Calculated properties

When holes in AgAsSeO6 (space group P312) is calculated with HSE06 with spin–orbit coupling, the Seebeck coefficient at 300 K (doping 1e+18 per cm³) is 743 μV/K, the Seebeck coefficient at 300 K (doping 1e+19 per cm³) is 544 μV/K, the Seebeck coefficient at 300 K (doping 1e+20 per cm³) is 348 μV/K and the Seebeck coefficient at 300 K (doping 1e+21 per cm³) is 160 μV/K.
When holes in W2SeS3 (space group P-6m2) is calculated with HSE06 with spin–orbit coupling, the Seebeck coefficient at 300 K (doping 1e+18 per cm³) is 411 μV/K, the Seebeck coefficient at 300 K (doping 1e+19 per cm³) is 213 μV/K and the Seebeck coefficient at 300 K (doping 1e+20 per cm³) is 50 μV/K.
We ran HSE06 with spin–orbit coupling on electrons in Sr2Zn2O2TeSe (space group P3m1) and found that its Seebeck coefficient at 300 K (doping 1e+18 per cm³) is -319 μV/K, its Seebeck coefficient at 300 K (doping 1e+19 per cm³) is -142 μV/K and its Seebeck coefficient at 300 K (doping 1e+20 per cm³) is -42 μV/K.
When electrons as charge carriers in Al2Cu2SSe3 (space group C2) is calculated with r2SCAN with spin–orbit coupling, the Seebeck coefficient at 300 K (doping 1e+18 per cm³) is -277 μV/K, the Seebeck coefficient at 300 K (doping 1e+19 per cm³) is -110 μV/K and the Seebeck coefficient at 300 K (doping 1e+20 per cm³) is -31 μV/K.
We ran r2SCAN with spin–orbit coupling on electrons as charge carriers in half-Heusler NiSbTb (remark: The undoped crystal's own electrons and holes change the coefficient by 10 μV/K or more up to 10¹⁹ per cm³ at 600 K and up to 10²⁰ at 900 K, and the second set's often at heavier doping and lower temperature too. Those values, of which some even have their sign reversed, hang on the gap, and on giving electrons and holes the same relaxation time. In the DFT code and without spin-orbit coupling, HSE06 gives these bands a gap of 0.47 eV) and found that its Seebeck coefficient at 300 K (doping 1e+18 per cm³) is -613 μV/K, its Seebeck coefficient at 300 K (doping 1e+19 per cm³) is -416 μV/K, its Seebeck coefficient at 300 K (doping 1e+20 per cm³) is -220 μV/K and its Seebeck coefficient at 300 K (doping 1e+21 per cm³) is -62 μV/K.
We ran r2SCAN with spin–orbit coupling on electrons as charge carriers in GeHf2O8Zr (space group I-42m) and found that its Seebeck coefficient at 300 K (doping 1e+18 per cm³) is -743 μV/K, its Seebeck coefficient at 300 K (doping 1e+19 per cm³) is -545 μV/K, its Seebeck coefficient at 300 K (doping 1e+20 per cm³) is -350 μV/K and its Seebeck coefficient at 300 K (doping 1e+21 per cm³) is -169 μV/K.
We ran r2SCAN with spin–orbit coupling on electrons as charge carriers in K2O6Si2Zn (space group C2221) and found that its Seebeck coefficient at 300 K (doping 1e+18 per cm³) is -394 μV/K, its Seebeck coefficient at 300 K (doping 1e+19 per cm³) is -204 μV/K and its Seebeck coefficient at 300 K (doping 1e+20 per cm³) is -63 μV/K.
When electrons in Sr3Ge2B6O16 (space group P-1) is calculated with HSE06 with spin–orbit coupling, the Seebeck coefficient at 300 K (doping 1e+18 per cm³) is -426 μV/K, the Seebeck coefficient at 300 K (doping 1e+19 per cm³) is -233 μV/K, the Seebeck coefficient at 300 K (doping 1e+20 per cm³) is -80 μV/K and the Seebeck coefficient at 300 K (doping 1e+21 per cm³) is -17 μV/K.
When electrons as charge carriers in AuBaFSe (space group Cmme) is calculated with HSE06 with spin–orbit coupling, the Seebeck coefficient at 300 K (doping 1e+18 per cm³) is -440 μV/K, the Seebeck coefficient at 300 K (doping 1e+19 per cm³) is -247 μV/K, the Seebeck coefficient at 300 K (doping 1e+20 per cm³) is -98 μV/K and the Seebeck coefficient at 300 K (doping 1e+21 per cm³) is -30 μV/K.
When electrons as charge carriers in BaO3Ti (space group Amm2) is calculated with HSE06 with spin–orbit coupling, the Seebeck coefficient at 300 K (doping 1e+18 per cm³) is -494 μV/K, the Seebeck coefficient at 300 K (doping 1e+19 per cm³) is -301 μV/K, the Seebeck coefficient at 300 K (doping 1e+20 per cm³) is -144 μV/K and the Seebeck coefficient at 300 K (doping 1e+21 per cm³) is -89 μV/K.
When holes in the valence band of AsNiTa (space group Pnma) is calculated with r2SCAN with spin–orbit coupling (remark: The undoped crystal's own electrons and holes change the coefficient by 10 μV/K or more up to 10²¹ per cm³ at 300 K, up to 10²¹ at 600 K and up to 10²¹ at 900 K, and the second set's often at heavier doping and lower temperature too. Those values hang on the overlap, and on giving electrons and holes the same relaxation time. r2SCAN can close a real gap. HSE06 gives these bands no gap), the Seebeck coefficient at 300 K (doping 1e+18 per cm³) is 32 μV/K, the Seebeck coefficient at 300 K (doping 1e+19 per cm³) is 33 μV/K, the Seebeck coefficient at 300 K (doping 1e+20 per cm³) is 43 μV/K and the Seebeck coefficient at 300 K (doping 1e+21 per cm³) is 45 μV/K.
When electrons as charge carriers in marcasite P2Ru is calculated with HSE06 with spin–orbit coupling, the Seebeck coefficient at 300 K (doping 1e+18 per cm³) is -504 μV/K, the Seebeck coefficient at 300 K (doping 1e+19 per cm³) is -308 μV/K, the Seebeck coefficient at 300 K (doping 1e+20 per cm³) is -133 μV/K and the Seebeck coefficient at 300 K (doping 1e+21 per cm³) is -34 μV/K.
We ran HSE06 with spin–orbit coupling on holes in CdZn3S4 (space group P-43m) and found that its Seebeck coefficient at 300 K (doping 1e+18 per cm³) is 583 μV/K, its Seebeck coefficient at 300 K (doping 1e+19 per cm³) is 387 μV/K, its Seebeck coefficient at 300 K (doping 1e+20 per cm³) is 206 μV/K and its Seebeck coefficient at 300 K (doping 1e+21 per cm³) is 70 μV/K.
We ran HSE06 with spin–orbit coupling on electrons as charge carriers in Ba2OSe (space group P4/nmm) and found that its Seebeck coefficient at 300 K (doping 1e+18 per cm³) is -405 μV/K, its Seebeck coefficient at 300 K (doping 1e+19 per cm³) is -214 μV/K and its Seebeck coefficient at 300 K (doping 1e+20 per cm³) is -70 μV/K.
We ran r2SCAN with spin–orbit coupling on electrons as charge carriers in CCsN5O2 (space group C2/c) (remark: The electrons are so heavy that they may hop rather than move in bands, which the calculation assumes) and found that its Seebeck coefficient at 300 K (doping 1e+18 per cm³) is -805 μV/K, its Seebeck coefficient at 300 K (doping 1e+19 per cm³) is -607 μV/K, its Seebeck coefficient at 300 K (doping 1e+20 per cm³) is -409 μV/K and its Seebeck coefficient at 300 K (doping 1e+21 per cm³) is -218 μV/K.
We ran r2SCAN with spin–orbit coupling on holes in the valence band of β-GeS2 and found that its Seebeck coefficient at 300 K (doping 1e+18 per cm³) is 658 μV/K, its Seebeck coefficient at 300 K (doping 1e+19 per cm³) is 460 μV/K, its Seebeck coefficient at 300 K (doping 1e+20 per cm³) is 263 μV/K and its Seebeck coefficient at 300 K (doping 1e+21 per cm³) is 78 μV/K.
When holes in the valence band of F7PSn (space group P1) is calculated with HSE06 with spin–orbit coupling (remark: The holes are so heavy that they may hop rather than move in bands, which the calculation assumes), the Seebeck coefficient at 300 K (doping 1e+18 per cm³) is 703 μV/K, the Seebeck coefficient at 300 K (doping 1e+19 per cm³) is 504 μV/K, the Seebeck coefficient at 300 K (doping 1e+20 per cm³) is 307 μV/K and the Seebeck coefficient at 300 K (doping 1e+21 per cm³) is 116 μV/K.
When electrons as charge carriers in Mg2Nb2O7 (space group P-1) is calculated with HSE06 with spin–orbit coupling, the Seebeck coefficient at 300 K (doping 1e+18 per cm³) is -693 μV/K, the Seebeck coefficient at 300 K (doping 1e+19 per cm³) is -495 μV/K, the Seebeck coefficient at 300 K (doping 1e+20 per cm³) is -299 μV/K and the Seebeck coefficient at 300 K (doping 1e+21 per cm³) is -120 μV/K.
We ran r2SCAN with spin–orbit coupling on holes in the valence band of AgBSe2 (space group P-1) (remark: The undoped crystal's own electrons and holes change the coefficient by 10 μV/K or more up to 10¹⁸ per cm³ at 900 K, and the second set's often at heavier doping and lower temperature too. Those values hang on the gap, and on giving electrons and holes the same relaxation time. r2SCAN usually makes a gap too narrow. HSE06 gives these bands a gap of 1.67 eV) and found that its Seebeck coefficient at 300 K (doping 1e+18 per cm³) is 514 μV/K, its Seebeck coefficient at 300 K (doping 1e+19 per cm³) is 319 μV/K, its Seebeck coefficient at 300 K (doping 1e+20 per cm³) is 148 μV/K and its Seebeck coefficient at 300 K (doping 1e+21 per cm³) is 48 μV/K.
We ran r2SCAN with spin–orbit coupling on electrons in Bi2(SeO3)3 (space group P21/c) and found that its Seebeck coefficient at 300 K (doping 1e+18 per cm³) is -626 μV/K, its Seebeck coefficient at 300 K (doping 1e+19 per cm³) is -427 μV/K, its Seebeck coefficient at 300 K (doping 1e+20 per cm³) is -228 μV/K and its Seebeck coefficient at 300 K (doping 1e+21 per cm³) is -25 μV/K.
We ran HSE06 with spin–orbit coupling on electrons as charge carriers in O7Tl4V2 (space group P-3m1) and found that its Seebeck coefficient at 300 K (doping 1e+18 per cm³) is -547 μV/K, its Seebeck coefficient at 300 K (doping 1e+19 per cm³) is -348 μV/K, its Seebeck coefficient at 300 K (doping 1e+20 per cm³) is -154 μV/K and its Seebeck coefficient at 300 K (doping 1e+21 per cm³) is -44 μV/K.
When electrons as charge carriers in tetragonal OSn is calculated with HSE06 with spin–orbit coupling, the Seebeck coefficient at 300 K (doping 1e+18 per cm³) is -389 μV/K, the Seebeck coefficient at 300 K (doping 1e+19 per cm³) is -205 μV/K and the Seebeck coefficient at 300 K (doping 1e+20 per cm³) is -63 μV/K.
We ran r2SCAN with spin–orbit coupling on electrons as charge carriers in ZnH2C4O4 (space group C2/c) and found that its Seebeck coefficient at 300 K (doping 1e+18 per cm³) is -715 μV/K, its Seebeck coefficient at 300 K (doping 1e+19 per cm³) is -517 μV/K, its Seebeck coefficient at 300 K (doping 1e+20 per cm³) is -318 μV/K and its Seebeck coefficient at 300 K (doping 1e+21 per cm³) is -123 μV/K.
We ran r2SCAN with spin–orbit coupling on electrons as charge carriers in AsFSrZn (space group P4/nmm) (remark: The undoped crystal's own electrons and holes change the coefficient by 10 μV/K or more up to 10¹⁸ per cm³ at 900 K, and the second set's often at heavier doping and lower temperature too. Those values hang on the gap, and on giving electrons and holes the same relaxation time. r2SCAN usually makes a gap too narrow. HSE06 gives these bands a gap of 1.42 eV) and found that its Seebeck coefficient at 300 K (doping 1e+18 per cm³) is -377 μV/K, its Seebeck coefficient at 300 K (doping 1e+19 per cm³) is -192 μV/K and its Seebeck coefficient at 300 K (doping 1e+20 per cm³) is -54 μV/K.